1. BaSr2As6 (space group Cmmm, no. 65): r2SCAN+rVV10 As–As nearest-neighbor distance 2.46 Å, first-neighbor distance r(Sr–As) 3.25 Å, first-neighbor distance r(Ba–As) 3.55 Å
2. Rh3Ga (space group Imm2): r²SCAN Drude plasma energy ħΩ_p 4.70 eV, root-mean-square Fermi velocity 3.46 ×10⁵ m/s, λ × ρ0 8.66 ×10⁻¹⁶ Ω m², minimum plasma energy ħω_p 3.85 eV, Drude plasma energy (maximum over directions) 5.82 eV, ρλ product along the best axis 6.12 ×10⁻¹⁶ Ω m²